Formula & Space group & System & Method & Result \\
\hline
PbTiO$_{3}$ & P2$_{1}$/m, #11 & (100) in-plane biaxial strain of +3%, no out-of-plane cell relaxation & r2SCAN & average nearest-neighbor distance 1.919 Å; minimum first-shell coordination distance d$_{min}$ of O 1.763 Å; longest O–X distance (X = first-shell neighbor) 2.026 Å \\
Li$_{3}$As & Pm$\bar{3}$n, #223 & at the lattice parameters of Li$_{3}$P & PBEsol & average nearest-neighbor distance 2.429 Å; mean distance d$_{avg}$ of the 12 nearest atoms from the As site 2.637 Å \\
BaC$_{2}$ & C2/c, #15 & at the lattice parameters of SrC$_{2}$ & r2SCAN & average nearest-neighbor distance 1.767 Å; mean distance d$_{avg}$ of the 10 nearest atoms from the Ba site 2.957 Å \\
K$_{2}$BeGeTe$_{4}$ & I$\bar{4}$, #82 & (001) in-plane biaxial strain of +3%, no out-of-plane cell relaxation & r2SCAN & average nearest-neighbor distance 2.802 Å; minimum first-shell coordination distance d$_{min}$ of Te 2.490 Å; longest Te–X distance (X = first-shell neighbor) 2.647 Å \\
cinnabar-type HgTe & - & [11$\bar{2}$0], [0001] shear strain component = +3.6% & HSE06 & average nearest-neighbor distance 2.693 Å; minimum first-shell coordination distance d$_{min}$ of Hg 2.683 Å; longest Hg–X distance (X = first-shell neighbor) 2.714 Å \\
InAl5As3Sb3 & P3m1 & -1.5% biaxial strain in the (11-20) plane, other dimensions held & HSE06 & average nearest-neighbor distance 2.523 Å; minimum first-shell coordination distance d$_{min}$ of Sb 2.598 Å; longest Sb–X distance (X = first-shell neighbor) 2.633 Å \\
AlAs & - & under uniaxial strain of +3% in the [110] direction, other dimensions fixed & r2SCAN & average nearest-neighbor distance 2.471 Å; minimum first-shell coordination distance d$_{min}$ of As 2.471 Å; longest As–X distance (X = first-shell neighbor) 2.496 Å \\
HfS$_{3}$ & P2$_{1}$/m, #11 & [100], [010] shear strain component = +1.8% & HSE06+D3 & average nearest-neighbor distance 2.312 Å; minimum first-shell coordination distance d$_{min}$ of S 2.056 Å; longest S–X distance (X = first-shell neighbor) 2.696 Å \\
M-type LuTaO$_{4}$ & C2/c, #15 & under uniaxial strain of -1.5% in the [001] direction, other dimensions fixed & r2SCAN & average nearest-neighbor distance 1.948 Å; minimum first-shell coordination distance d$_{min}$ of Ta 1.859 Å; longest Ta–X distance (X = first-shell neighbor) 1.937 Å \\
D022 TaAl$_{3}$ & - & [100], [001] shear strain component = +0.75% & r2SCAN & average nearest-neighbor distance 2.711 Å; minimum first-shell coordination distance d$_{min}$ of Ta 2.712 Å; longest Ta–X distance (X = first-shell neighbor) 2.875 Å \\
CsClBr$_{6}$ & R$\bar{3}$m, #166 & - & PBEsol & average nearest-neighbor distance 2.587 Å; unit-cell edge length a 10.89 Å; lattice parameter c 8.442 Å; average first-shell bond length around the Br site 2.375 Å \\
NbAu5 & Cmmm & -2.4% uniaxial strain along [001], other dimensions held & r2SCAN & average nearest-neighbor distance 2.780 Å; minimum first-shell coordination distance d$_{min}$ of Au 2.777 Å; longest Au–X distance (X = first-shell neighbor) 3.023 Å \\
Na$_{2}$CdZn$_{3}$AlGaS$_{8}$ & P1, #1 & at the lattice parameters of Ag$_{2}$CdZn$_{3}$AlGaS$_{8}$ & PBEsol & average nearest-neighbor distance 2.309 Å; mean distance d$_{avg}$ of the 4 nearest atoms from the Na site 2.603 Å \\
Rh2PtNiAl4 & R-3m & +1.5% shear strain between [1-100] and [0001] & r2SCAN & average nearest-neighbor distance 2.526 Å; minimum first-shell coordination distance d$_{min}$ of Al 2.494 Å; longest Al–X distance (X = first-shell neighbor) 3.090 Å \\
Co$_{4}$HfNbSi$_{4}$ & Cmmm, #65 & at the lattice parameters of Co$_{4}$HfZrSi$_{4}$ & r2SCAN & average nearest-neighbor distance 2.353 Å; mean distance d$_{avg}$ of the 16 nearest atoms from the Nb site 2.947 Å \\
CuZnAs & P6$_{3}$mc, #186 & (11$\bar{2}$0) in-plane biaxial strain of +2.4%, no out-of-plane cell relaxation & r2SCAN & average nearest-neighbor distance 2.452 Å; minimum first-shell coordination distance d$_{min}$ of As 2.441 Å; longest As–X distance (X = first-shell neighbor) 2.756 Å \\